Crystal; Symmetry; Functional; Result
monoclinic CeGeOS₂; P2₁/m; r2SCAN; "Vzz(Ge) -6.10 ×10²¹ V/m²; asymmetry parameter η of the Ge EFG tensor 0.61; magnitude of the Ge quadrupole coupling constant 28.9 MHz; frequency of the uppermost Ge NQR line 4.67 MHz; Vzz(O) 0.75 ×10²¹ V/m²; asymmetry parameter η of the O EFG tensor 0.70"
Gd2YMg3AuGa2; Amm2; r2SCAN; "Vzz(Au) 4.61 ×10²¹ V/m²; asymmetry parameter η of the Au EFG tensor 0.16; magnitude of the Au quadrupole coupling constant 60.9 MHz; frequency of the uppermost Au NQR line 30.6 MHz"
rhombohedral intermetallic Y₃Fe₂CoNi₆; R3̄m; r2SCAN; "Vzz(Ni) -2.00 ×10²¹ V/m²; asymmetry parameter η of the Ni EFG tensor 0.26; magnitude of the Ni quadrupole coupling constant 7.81 MHz; frequency of the uppermost Ni NQR line 3.95 MHz"
tetragonal CaCoIrGe₂ (calcium cobalt iridium germanide); I4̄m2; r2SCAN; "Vzz(Ir) 3.21 ×10²¹ V/m²; asymmetry parameter η of the Ir EFG tensor 0.11; magnitude of the Ir quadrupole coupling constant 63.3 MHz; frequency of the uppermost Ir NQR line 31.7 MHz"
SrY; P4/nmm; r2SCAN; "Vzz(Sr) -3.05 ×10²¹ V/m²; magnitude of the Sr quadrupole coupling constant 22.5 MHz; frequency of the uppermost Sr NQR line 3.75 MHz; Vzz(Y) 5.11 ×10²¹ V/m²"
orthorhombic intermetallic CrRh₄Pt; Pmmm; r2SCAN; "Vzz(Pt) -3.65 ×10²¹ V/m²; asymmetry parameter η of the Pt EFG tensor 0.17"
orthorhombic intermetallic Ta₃Pd₂Pt₂; Cmmm; r2SCAN; "Vzz(Pt) 7.37 ×10²¹ V/m²; asymmetry parameter η of the Pt EFG tensor 0.90"
trigonal NaLiIrF₆ (sodium lithium iridium fluoride); P3̄1c; r2SCAN; "Vzz(Ir) 45.1 ×10²¹ V/m²; asymmetry parameter η of the Ir EFG tensor 0.00; magnitude of the Ir quadrupole coupling constant 891 MHz; frequency of the uppermost Ir NQR line 445 MHz"
AuSn2; Pbca; r2SCAN; "Vzz(Au) 13.8 ×10²¹ V/m²; asymmetry parameter η of the Au EFG tensor 0.32; magnitude of the Au quadrupole coupling constant 183 MHz; frequency of the uppermost Au NQR line 93.2 MHz"
hexagonal intermetallic TcIr; P6̄m2; r2SCAN; "Vzz(Ir) -7.40 ×10²¹ V/m²; asymmetry parameter η of the Ir EFG tensor 0.00; magnitude of the Ir quadrupole coupling constant 146 MHz; frequency of the uppermost Ir NQR line 73.0 MHz"
SrMg3Au2; P6/mmm; r2SCAN; "Vzz(Au) 12.6 ×10²¹ V/m²; asymmetry parameter η of the Au EFG tensor 0.04; magnitude of the Au quadrupole coupling constant 166 MHz; frequency of the uppermost Au NQR line 83.2 MHz"
orthorhombic HgZnTe₂ (mercury zinc telluride); Pna2₁; r2SCAN+rVV10; "Vzz(Hg) 1.49 ×10²¹ V/m²; asymmetry parameter η of the Hg EFG tensor 0.98; magnitude of the Hg quadrupole coupling constant 13.9 MHz; frequency of the uppermost Hg NQR line 7.99 MHz"
Ba3Te; R-3m; r2SCAN+rVV10; "Vzz(Te) 3.97 ×10²¹ V/m²; asymmetry parameter η of the Te EFG tensor 0.03"
orthorhombic Hf₃PdPt₂In₂Al; Amm2; r2SCAN; "Vzz(Pt) 21.4 ×10²¹ V/m²; asymmetry parameter η of the Pt EFG tensor 0.48"
tetragonal intermetallic Ta₈Ir; I4/mmm; r2SCAN; "Vzz(Ir) 28.7 ×10²¹ V/m²; asymmetry parameter η of the Ir EFG tensor 0.00; magnitude of the Ir quadrupole coupling constant 566 MHz; frequency of the uppermost Ir NQR line 283 MHz"
tetragonal Y₂TaPt₃Si₄ (yttrium tantalum platinum silicide); P4̄m2; r2SCAN; "Vzz(Ta) -2.28 ×10²¹ V/m²; magnitude of the Ta quadrupole coupling constant 175 MHz; frequency of the uppermost Ta NQR line 37.5 MHz"
TiNi4Ir; C2/m; r2SCAN; "Vzz(Ir) 10.4 ×10²¹ V/m²; asymmetry parameter η of the Ir EFG tensor 0.41"
orthorhombic intermetallic CaAuZn₃; Cmcm; r2SCAN; "Vzz(Au) -11.8 ×10²¹ V/m²; asymmetry parameter η of the Au EFG tensor 0.28"
tetragonal SrCaIr₂N₂ (strontium calcium iridium nitride); P4̄m2; r2SCAN; "Vzz(Ir) -56.1 ×10²¹ V/m²; asymmetry parameter η of the Ir EFG tensor 0.05; magnitude of the Ir quadrupole coupling constant 1106 MHz; frequency of the uppermost Ir NQR line 553 MHz"
Hf2OsH2; I4/mmm; r2SCAN; "Vzz(Hf) 1.51 ×10²¹ V/m²; magnitude of the Hf quadrupole coupling constant 123 MHz; frequency of the uppermost Hf NQR line 26.3 MHz; Vzz(Os) -10.3 ×10²¹ V/m²; asymmetry parameter η of the Os EFG tensor 0.00"
tetragonal MgHgSn₂As₄ (magnesium mercury tin arsenide); I4̄; r2SCAN+rVV10; "Vzz(Hg) 2.95 ×10²¹ V/m²; asymmetry parameter η of the Hg EFG tensor 0.00"
trigonal intermetallic BaCaPt₂Zn₂; P3̄m1; r2SCAN; "Vzz(Pt) 15.9 ×10²¹ V/m²; asymmetry parameter η of the Pt EFG tensor 0.00"
IrCuZn2; Cmmm; r2SCAN; "Vzz(Ir) 13.8 ×10²¹ V/m²; asymmetry parameter η of the Ir EFG tensor 0.90; magnitude of the Ir quadrupole coupling constant 273 MHz; frequency of the uppermost Ir NQR line 154 MHz"
orthorhombic Sc₃InS (scandium indium sulfide); Pnma; r2SCAN; "Vzz(In) 14.5 ×10²¹ V/m²; asymmetry parameter η of the In EFG tensor 0.31; magnitude of the In quadrupole coupling constant 271 MHz; frequency of the uppermost In NQR line 44.9 MHz; Vzz(S) 0.35 ×10²¹ V/m²; asymmetry parameter η of the S EFG tensor 0.52"